## a-C:H (36 at.% H, C96H54), reaction C=C + H2O → C(OH)-CH of one molecule with one C=C bond, at one 1.35 Å bond picked for a low transition state, with the attacked C bonded to 3 C, and the double bond's other C to 3 C at angles of 109° and 115° to the bond
rev-vdW-DF2 on r²SCAN+rVV10 geometries results
remark: not checked against measurements; the glass is a bond-switching model
insertion energy of the intact molecule from the gas phase to a site beside the bond in the empty glass: -0.11 eV

## amorphous Ga-Zn oxide (Ga:Zn = 5:1), Ga atom (bonded to 4 O; 3.56 Å from the defect) at an O vacancy (charge 0; the missing O was bonded to 3 Ga; nearest metals Ga at 1.5 Å, Ga at 1.9 Å, Ga at 2.5 Å, Ga at 3.1 Å and Ga at 3.5 Å)
r²SCAN results
remark: not checked against measurements; a learned potential made the glass; with the core hole its sign may differ
initial-state chemical shift of the Ga 1s binding energy from its mean in the defect-free film: -0.57 eV
Ga 1s binding energy shift in the initial-state approximation, relative to the same atom without the defect: 0.03 eV

## one Au atom on free-standing pristine monolayer 1T-SnS2, at the transition state for passing through
r²SCAN+rVV10 results
remark: the spin state depends on the k-mesh
μ_Au (Hirshfeld): 0.03 Bohr magnetons
total magnetization: 1 Bohr magnetons

## Cu2O(100) with 5.6 bridging OH/nm² (model of native copper oxide), reaction O-H* + HfCl4 → O-HfCl3* + HCl at a full inhibitor layer of ethanol (bound by EtOH + OH* → C2H5O* + H2O; 5.6 per nm²), less one molecule per cell,, 1.43 nm² cell, gas at 10 Pa
transition-state theory on HSE06-D3(BJ)//r²SCAN+rVV10 results
remark: not checked against measurements; with estimated vibrations
log k (base 10, k in s⁻¹) for the surface reaction from the adsorbed state at 250 °C: 4.6

## NiAl(110) at a terrace Br density of 1.1 per nm², etch step *AlBr + *Br → AlBr2(g) (the Al is an adatom, and takes Br from the terrace), 0.92 nm² cell
rev-vdW-DF2//r²SCAN+rVV10 results
remark: not checked against measurements; a higher saddle may lie on the way; the open-shell product is less sure
E_a,overall (largest rise from any state to a later one, incl. desorption): 2.95 eV

## N occupying the oxygen site in amorphous 3:2:1 In-Ga-Zn oxide, at an O site originally bonded to Ga at 1.85 Å, Ga at 1.88 Å, In at 2.20 Å
HSE results
remark: a learned potential made the glass; not checked against measurements, and a related check on crystals missed; a single hole may be bound too weakly; one site in one model
defect correlation energy U_eff: 0.43 eV

## 4H-SiC, molybdenum interstitial, in its lowest form at each charge
r²SCAN results
remark: not checked against measurements
lowest principal value of the force dipole tensor at defect charge q = 0 (positive when it dilates the crystal): 7.9 eV
P_2 (q = 0), elastic dipole tensor eigenvalue with P_1 ≤ P_2 ≤ P_3 (positive for expansion): 27.4 eV
largest eigenvalue of the defect force-dipole tensor at charge 0 (positive when the defect expands the lattice): 27.4 eV

## defect complex of an oxygen vacancy and an added chlorine atom near the a-SiO2/a-InGaZnO4 heterointerface, 0.8 Å into the amorphous InGaZnO4 from interface 1
HSE results
remark: one site in one model; the glass itself may hold the carrier; this method missed its lab check
E_t − E_v (+3/+2), a-InGaZnO4: 0.20 eV
E_t − E_v (+2/+1), a-InGaZnO4: 0.47 eV

## gas-phase dissociative ionization e⁻ + Ga(acac)2 → Ga(acac) + acac⁺ (rearranged) + 2 e⁻, acac: acetylacetonato
ωB97M-V//ωB97X-D3(BJ) results
remark: not checked against measurements
reaction threshold energy from thermochemistry at 0 K: 10.08 eV

## amorphous In-Zn mixed oxide with a molar In-to-Zn ratio of 1:5, Zn atom (bonded to 4 O; 3.22 Å from the defect) at an O vacancy (charge +2; the missing O was bonded to 4 Zn; nearest metals Zn at 1.9 Å, Zn at 2.0 Å, Zn at 2.1 Å, Zn at 2.5 Å and Zn at 2.9 Å)
LAK on r²SCAN geometries results
remark: such values missed their lab check; a learned potential made the glass
⁶⁷Zn quadrupole coupling C_Q (eQV_zz/h): -16.7 MHz

## gas-phase dissociation B(SiMe3)Cl2⁺ → B(SiMe3)Cl + Cl⁺
ωB97M-V//ωB97X-D3(BJ) results
remark: not checked against measurements
reaction energy for dissociation at 0 K: 9.35 eV

## Mo (110), bare, reaction GaCl3 → GaCl2* + Cl* at a full inhibitor layer of aniline (bound by aniline → C6H6N* + ½ H2; 2.6 per nm²), 1.54 nm² cell
rev-vdW-DF2//r²SCAN+rVV10 results
remark: not checked against measurements; from a constrained structure, not a true saddle; the inhibitors move aside, over an unknown barrier
E_TS relative to the separated reactants: -0.76 eV
activation energy from the adsorbed state: 0.58 eV

## a regular O atom near the interface of amorphous Al2O3 on bixbyite In2O3(001), 5.1 Å into the amorphous Al2O3 from interface 2, total charge +1, reaction: O-H → H on another O, sought towards the channel's middle
r²SCAN + harmonic transition-state theory results
remark: one path at one site in one model; the reactants have a lower arrangement; only H's modes are counted; no tunnelling; not checked against measurements
deuterium kinetic isotope effect (k_H/k_D) on the forward rate constant at 125 °C: 3.7
deuterium kinetic isotope effect (k_H/k_D) on the forward rate constant at 400 °C: 2.3

## chlorinated m-HfO2(-111), Cl areal density 9.2 × 10¹⁴ cm⁻², reaction Hf* + 4 Cl* + NH3(g) → Hf vacancy + HfCl4(NH3)(g) at a top Hf atom (originally bonded to 4 O and 3 Cl), 1.31 nm² cell
HSE06-D3(BJ)//r²SCAN+rVV10 results
remark: not checked against measurements; includes the strain of a crowded layer; may include a rearrangement of the surface
overall energy of reaction per atom etched: 0.85 eV

## the aqueous conversion of [Cd(C3H4N2)(H2O)5]²⁺ (octahedral, singlet, ligand bound by 1 ring N, protonated at ring N) to [Cd(C3H4N2)(H2O)6]²⁺ (pentagonal bipyramidal, singlet, ligand bound by 1 ring N, protonated at ring N), balanced by liquid water; ligand, in any protonation state: imidazole
ωB97M-V/SMD//B3LYP-D4 with 12 explicit outer waters and a learned potential's vibrations results
remark: not checked against measurements; unsure by about 10 kJ/mol
ΔG⦵ at 25 °C: 14.0 kJ mol⁻¹

## the gas-phase reaction SiH3(GeH3) → SiH2 + GeH4
transition-state theory on CCSD(T)//ωB97M-V results
remark: not checked against measurements; the saddle lies below the separated products
log10(k∞/s⁻¹) at 200 °C: -9.5
log10(k∞/s⁻¹) at 300 °C: -5.5
log10(k∞/s⁻¹) at 400 °C: -2.6

## rocksalt MgO, (001) film at -1% biaxial strain, space group I4/mmm, pseudocubic axes a ≤ b, single domain at 0 K and fixed strain
r²SCAN+rVV10 with PBEsol's Born charges and ε∞ results
remark: not checked against measurements; r2SCAN+rVV10 misses the rise in permittivity seen in real (Be,Mg)O films
Tr(ε_static)/3: 9.14
through-thickness static relative permittivity: 10.4
total (electronic + ionic) dielectric constant along a: 8.52
static relative permittivity along the b axis: 8.52
static relative permittivity along the c axis: 10.4

## reaction TaI5* + SiH3* → TaI4* + SiH3I* on the Si-terminated TaSi2(10-12) surface
r²SCAN+rVV10//rev-vdW-DF2 results
remark: this method puts whole depositions too far uphill
surface reaction energy ΔE, each adsorbate in its own cell: 0.12 eV

## diamond cubic Si, fluorine–gold defect pair (F_i–Au_Si), charge 0, spin 1, about Cs symmetry, nucleus: Si with 4 Si at 2.36 Å, 3.71 Å from the atom with the most spin, mean of 4 alike
DD-PBE0 on HSE06 geometries results
remark: the ground state is unsure
Voronoi spin population of the atom: 0.023 electrons

## surface step RuCl4* + H* ⟶ RuCl3* + HCl* on RuSi(110) with the CsCl structure and mixed Ru/Si termination
optB88-vdW//rev-vdW-DF2 results
remark: this method puts whole depositions too far uphill
surface reaction energy ΔE, each adsorbate in its own cell: 0.74 eV

## bare (0001)-oriented cobalt surface, ordered monolayer of the alcohol C8H18O (R-OH → RO* + ½ H2, R = octyl), 3.81 molecules per nm², 1 per cell
r²SCAN+rVV10 on rev-vdW-DF2 geometries results
remark: not checked against measurements
SAM formation energy per molecule vs the unfunctionalized surface and gas-phase precursor (negative if exothermic): -1.63 eV
work function of the bare surface: 5.11 eV

## cubic BN, carbon atom occupying a nitrogen lattice site, charge 0, spin 1/2, about C3v symmetry, nucleus: N with 4 B at 1.53 to 1.58 Å, 2.62 Å from the atom with the most spin, mean of 3 alike
HSE results
atomic p spin population ρ_p (PAW sphere): 0.031 electrons

## MoCl5 adsorbed on the Si-terminated Mo3Si(110) surface
rev-vdW-DF2 results
vibrational zero-point energy change accompanying adsorption: 0.03 eV
Bader net charge Q_ads: -1.54 e
work function change upon adsorption at one adsorbate per 1.35 nm²: 0.91 eV
highest adsorbate normal-mode frequency (harmonic approximation): 333 cm⁻¹

## SiH adsorbed on Pt(111), 1.29 nm² cell
r²SCAN+rVV10//rev-vdW-DF2 results
remark: the surface itself rearranges; at best metastable in rev-vdW-DF2; may be far too high, as forms that rebuild the surface were set aside
adlayer formation energy per adsorbate at 9.3/nm², with gaseous SiH4 and H2 as reference states: -1.92 eV
adlayer formation energy per adsorbate at 10.1/nm², with gaseous SiH4 and H2 as reference states: -1.73 eV